## reaction Al(iPr-amd)(CH3)2* → Al(CH3)2* + iPr-amd* on Al/Cu-terminated η2-CuAl(001) (axes b < c < a), iPr-amd: N,N'-diisopropylacetamidinate
RPBE//rev-vdW-DF2 results
remark: the reactant is unbound in this method, so this means little; the top lies below the separated reactants or products
activation barrier from the adsorbed reactant: -0.20 eV

## Ti diffusion along the Σ13 (31-40)[0001] symmetric tilt grain boundary in hcp Ru
RPBE results
remark: the same calculation in r2SCAN missed its lab check
migration barrier of the pair of substitutional Ti and a vacancy on Ru sites (along [0001]): 1.57 eV
migration barrier of the pair of substitutional Ti and a vacancy on Ru sites (along [5-720]): 1.70 eV
migration barrier of the Ti interstitial or interstitialcy (along [0001]): 1.03 eV